Computed values

Task: estimate the r²SCAN result for 4H-zinc sulfide.
Answer: total magnetic moment per atom 0.0 μB/atom

Q: What does r2SCAN+U give for Ag2Ni2Mn3FePd2P6O24 (C2, no. 5)?
A: The total magnetic moment per atom is 0.0 μB/atom.

Q: What does r²SCAN give for CsBrO3 (R3m)?
A: The total magnetic moment per atom is 0.0 μB/atom.

Q: What does r²SCAN give for Ti2Mg15O14NF4 (P2/m, no. 10)?
A: The total magnetic moment per atom is 0.0 μB/atom.

Q: What does HSE06+D3 give for CaZrGeO5 (C2/c)?
A: The total magnetic moment per atom is 0.0 μB/atom.

Task: estimate the HSE06 result for fluorite-type lead dioxide.
Answer: total magnetic moment per atom 0.0 μB/atom

Q: What does r²SCAN give for Al8CoY2 (P4/mmm, no. 123)?
A: The total magnetic moment per atom is 0.0 μB/atom.

Q: What does r²SCAN give for Sn4Ir4Ta3Hf (P-43m, no. 215)?
A: The total magnetic moment per atom is 0.0 μB/atom.

Task: estimate the r2SCAN+rVV10 result for Se3S (P3121).
Answer: total magnetic moment per atom 0.0 μB/atom

Q: What does r²SCAN give for MnPb2O4 (P4_2/mbc, no. 135)?
A: The total magnetic moment per atom is 0.0 μB/atom.

Q: What does HSE06 give for AgNaSb2 (Pna2_1, no. 33)?
A: The total magnetic moment per atom is 0.0 μB/atom.

Task: estimate the r²SCAN result for Hg2Zn (I4/mmm).
Answer: total magnetic moment per atom 0.0 μB/atom

Q: What does r²SCAN give for CuZnSe2 (P3m1)?
A: The total magnetic moment per atom is 0.0 μB/atom.

Task: estimate the HSE06 result for Ge5P6 (C2/m, no. 12).
Answer: total magnetic moment per atom 0.0 μB/atom

Task: estimate the r2SCAN+rVV10 result for ordered Mg0.4Cd0.6Se (I-4m2, no. 119).
Answer: total magnetic moment per atom 0.0 μB/atom

Q: What does r²SCAN give for CuSrB3As (I4/mmm, no. 139)?
A: The total magnetic moment per atom is 0.0 μB/atom.

Task: estimate the r2SCAN+U result for VSiP2O8 (Pccn, no. 56).
Answer: total magnetic moment per atom 0.0 μB/atom

Task: estimate the r2SCAN+rVV10 result for WSe2 (C2/m).
Answer: total magnetic moment per atom 0.0 μB/atom

Q: What does r²SCAN give for SnSc2S5 (Imm2, no. 44)?
A: The total magnetic moment per atom is 0.0 μB/atom.

Task: estimate the HSE06 result for Zn3H2Br4 (Fdd2, no. 43).
Answer: total magnetic moment per atom 0.0 μB/atom

Q: What does r2SCAN+rVV10 give for In4Rb9As7 (Cmce, no. 64)?
A: The total magnetic moment per atom is 0.0 μB/atom.

Task: estimate the r²SCAN result for Se5S (C2).
Answer: total magnetic moment per atom 0.0 μB/atom

Q: What does r²SCAN give for Al2Be2Mg2Te7 (C2, no. 5)?
A: The total magnetic moment per atom is 0.0 μB/atom.

Q: What does r2SCAN+rVV10 give for Bi4Pd (Im-3m, no. 229)?
A: The total magnetic moment per atom is 0.0 μB/atom.

Task: estimate the r²SCAN result for Ba2SiSb4 (C2/m, no. 12).
Answer: total magnetic moment per atom 0.0 μB/atom

Task: estimate the r²SCAN result for Hg2SiP2S (I-4m2, no. 119).
Answer: total magnetic moment per atom 0.0 μB/atom

Task: estimate the r²SCAN result for ZrAl3ZnN5 (R3m, no. 160).
Answer: total magnetic moment per atom 0.0 μB/atom

Q: What does HSE06 give for Zn3In2VO8F (Cmc21)?
A: The total magnetic moment per atom is 0.0 μB/atom.

Task: estimate the r²SCAN result for ordered CsHg0.75Zn0.25InTe3 (C2/c, no. 15).
Answer: total magnetic moment per atom 0.0 μB/atom

Task: estimate the r²SCAN result for Zn2NdGe2 (I4/mmm, no. 139) (remark: 4f moments left out).
Answer: total magnetic moment per atom 0.0 μB/atom

Task: estimate the r2SCAN+rVV10 result for TiRb2F5 (P4/mmm, no. 123) (remark: the magnetic order is undecided).
Answer: total magnetic moment per atom 0.1 μB/atom

Task: estimate the r²SCAN result for Ti3Mg2C2O3 (R-3m, no. 166).
Answer: total magnetic moment per atom 0.0 μB/atom